We ran r2SCAN+rVV10 on the reaction SiH4 → SiH3* + H* on germanium (100) surface, 2×1 dimer reconstruction, with one hydrogen atom on each dimer atom (simulation cell cross-section 1.28 nm²) and found that its Si–Ge separation at the saddle point for the bond that forms is 3.46 Å, its H–Ge separation at the saddle point for the bond that forms is 1.93 Å, its Si–H separation at the saddle point for the bond that breaks is 1.52 Å and its lower bound on the imaginary frequency along the reaction coordinate at the transition state is 133 cm^-1.
When a Ga atom (neighbours O at 1.80, 1.84, 1.85 and 1.87 Å; nearest metal Zn at 2.87 Å) in amorphous phase of In-Ga-Zn-O with 3:1:2 cation stoichiometry (pristine structure from quench run 3) is calculated with HSE06 ΔSCF on r2SCAN geometries (remark: not checked against measurements; a learned potential made the glass), the E_B(Ga 2p) − ⟨E_B(Ga 2p, defect-free film)⟩ is -0.27 eV.
We ran HSE06 on r2SCAN geometries on slip by 1/2[11̄0] on the (111) plane in zinc monoselenide (space group F4̄3m) (shuffle set, free-electron concentration of 10×10²⁰ cm⁻³) (remark: not checked against measurements) and found that its unstable stacking energy, atoms relaxed only perpendicular to the fault plane is 697 mJ/m².
We ran HSE06 on r2SCAN geometries on an O atom (bonded to 2 In and 1 Ga; to 3 In and 1 Ga without the defect; 1.75 Å from the defect) at an O vacancy (charge +2; the missing O was bonded to 1 In and 2 Ga; nearest metals Ga at 2.2 Å, In at 2.3 Å, Ga at 2.4 Å, Ga at 3.4 Å and Zn at 3.5 Å) in amorphous phase of In-Ga-Zn-O with 2:3:1 cation stoichiometry (remark: such values missed their lab check; a learned potential made the glass) and found that its C_Q(¹⁷O) is 5.53 MHz.
When palladium substituting for hafnium (Pd(Hf)) in monoclinic hafnium dioxide (space group P2₁/c) (defect charge of 0) is calculated with r2SCAN (remark: such values missed their lab check, which had only other elements), the defect-induced change in the 4f binding energy of one hafnium atom 3.8 Å from the center of the defect (initial-state model, relative to the perfect crystal) is -0.23 eV.
When Mn at the (112̄1)[11̄00] symmetric tilt grain boundary of hcp Ru (preferred segregation site, areal solute density 1/0.84 nm⁻²) is calculated with r2SCAN, the smallest Mn-Ru spacing around the Mn solute is 2.52 Å, the Bader charge of the Mn solute is 0.71 e, the Hirshfeld magnetic moment of the Mn solute is 3.21 μ_B and the manganese solute atomic volume from Voronoi analysis is 13.7 Å³.
We ran RPBE on rescaled rev-vdW-DF2 geometries on Mg in place of one Mo atom 0.7 Å below the stepped Mo(321) surface (remark: the same calculation in rev-vdW-DF2 missed its lab check on pure metals) and found that its energy to replace one molybdenum atom with magnesium using the elemental solids as reservoirs is -0.31 eV and its ΔE_seg (this site minus the equivalent site at 4.0 Å depth) is -1.11 eV.
When CCN(ads) → C2(ads) + N(ads) on Al-terminated θ-phase CuAl₂(001) is calculated with rev-vdW-DF2 (remark: this method missed its lab check), the E_a from the adsorbed reactant is 1.80 eV.
When polar orthorhombic (Pca21) ZrO₂ with Gd on 3.12% of the cation sites and Ta on 3.12% of the cation sites (0 GPa, Zr₃₀GdTaO₆₄ quasirandom supercell, single configuration) is calculated with HSE06, the average low-frequency dielectric constant at constant strain is 25.2, the static dielectric constant along the long a axis at fixed strain is 21.2, the clamped static relative permittivity along b is 27.4 and the static dielectric constant along the polar c axis at fixed strain is 27.0.
When the reaction N-WCl4* + NH3 → N-WCl3(NH2)* + HCl (co-reactant's ligand exchange; following N-H* + WCl5 → N-WCl4* + HCl; the grafted W is bonded to one N of the surface; one surface proton has also moved) on β-Si₃N₄(0001) surface with 6.0 NH₂/nm² and 6.0 NH/nm² (periodic surface cell, 1.50 nm²) is calculated with transition-state theory on RPBE//r2SCAN+rVV10 (remark: r2SCAN+rVV10 missed its lab check on barriers; the products lie above the transition state), the log₁₀ of the first-order rate constant for reaction from the adsorbed state, in s⁻¹, at 300 °C is 3.6 and the log₁₀ of the first-order rate constant for reaction from the adsorbed state, in s⁻¹, at 400 °C is 4.8.
We ran CCSD(T)//ωB97X-D3(BJ) on the gas-phase dissociative electron attachment e⁻ + SnHEt → SnEt + H⁻ (remark: not checked against measurements) and found that its 0 K thermochemical limit for the reaction is 1.89 eV.
When gaseous InH(OMe)2⁺ (doublet, rearranged, cation of: hydridodimethoxoindium) is calculated with ωB97X-D3(BJ), the distance between the closest pair of indium and hydrogen atoms is 1.653 Å and the distance between the closest pair of indium and oxygen atoms is 1.935 Å.